| Compound | Symmetry | System | Method | Remark | Result |
|---|---|---|---|---|---|
| Ga3SbAs2 | P3m1 | neutral As vacancy (site 2 of 2), 24-atom cell | LDA | - | calculated gap between filled and empty levels 0.000 eV |
| WMo3S2Se6 | Cm | Bi substituting for Mo (site 1 of 3), 1 in 6 | PBE | doubtful: the moment doesn't fit the electron count, so bands are partly filled on this k-mesh | calculated gap between filled and empty levels 0.000 eV |
| rhombohedral GeSb₂Se₂Te₂ | R3m, #160 | - | PBE | - | calculated gap between filled and empty levels 0.153 eV |
| CdHgPI | Pmm2 | neutral Hg vacancy, 32-atom cell | r²SCAN+rVV10 | - | calculated gap between filled and empty levels 0.570 eV |
| trigonal Cd₂HgS₂Se | P3m1, #156 | In substituting for Cd (InCd) (next to 3 S and 1 Se), 1 in 8 | r2SCAN | - | calculated gap between filled and empty levels 0.000 eV; calculated widest gap near the Fermi level 0.229 eV |
| MgGeN2 | R3m | - | PBE | - | calculated gap between filled and empty levels 0.110 eV |
| monoclinic ordered Hf₀.₂₅Ti₀.₇₅O₂ | Cm, #8 | N substituting for O (NO) (site 2 of 8), 4.17% N | HSE06+D3(BJ) | - | calculated gap between filled and empty levels 2.220 eV; net spin moment of the cell 1 μB; largest spin moment on one atom 0.569 μB |
| tetragonal ZrGeTe | P4/nmm, #129 | Br substituting for Te (BrTe), 1 in 8 | PBE | - | calculated gap between filled and empty levels 0.000 eV |